- gaseous TaCl4(dmp), name: tetrachloro(3-dimethylaminopropyl)tantalum: binary-encounter-Bethe (BEB) theory on G0W0 levels//ωB97X-D3(BJ) (remark: not checked against measurements) Maxwellian electron-impact ionization rate coefficient at T<sub>e</sub> = 2 eV 7.5e-16 m³/s, Maxwellian electron-impact ionization rate coefficient at T<sub>e</sub> = 3 eV 6.8e-15 m³/s, Maxwellian electron-impact ionization rate coefficient at T<sub>e</sub> = 5 eV 4.7e-14 m³/s, Maxwellian electron-impact ionization rate coefficient at T<sub>e</sub> = 10 eV 2.5e-13 m³/s
- gaseous TiH3, name: titanium trihydride: binary-encounter-Bethe (BEB) theory on G0W0 levels//ωB97X-D3(BJ) (remark: not checked against measurements) Maxwellian electron-impact ionization rate coefficient at T<sub>e</sub> = 2 eV 2.4e-16 m³/s, Maxwellian electron-impact ionization rate coefficient at T<sub>e</sub> = 3 eV 1.8e-15 m³/s, Maxwellian electron-impact ionization rate coefficient at T<sub>e</sub> = 5 eV 1.1e-14 m³/s, Maxwellian electron-impact ionization rate coefficient at T<sub>e</sub> = 10 eV 4.8e-14 m³/s
- gaseous WO2(NH2), name: amidodioxotungsten: binary-encounter-Bethe (BEB) theory on G0W0 levels//ωB97X-D3(BJ) (remark: not checked against measurements) Maxwellian electron-impact ionization rate coefficient at T<sub>e</sub> = 2 eV 2.3e-16 m³/s, Maxwellian electron-impact ionization rate coefficient at T<sub>e</sub> = 3 eV 2e-15 m³/s, Maxwellian electron-impact ionization rate coefficient at T<sub>e</sub> = 5 eV 1.3e-14 m³/s, Maxwellian electron-impact ionization rate coefficient at T<sub>e</sub> = 10 eV 7e-14 m³/s
- gaseous Ga(PH3), name: (phosphine)gallium: binary-encounter-Bethe (BEB) theory on G0W0 levels//ωB97X-D3(BJ) (remark: not checked against measurements) Maxwellian electron-impact ionization rate coefficient at T<sub>e</sub> = 2 eV 2.6e-15 m³/s, Maxwellian electron-impact ionization rate coefficient at T<sub>e</sub> = 3 eV 9.4e-15 m³/s, Maxwellian electron-impact ionization rate coefficient at T<sub>e</sub> = 5 eV 3.2e-14 m³/s, Maxwellian electron-impact ionization rate coefficient at T<sub>e</sub> = 10 eV 1.1e-13 m³/s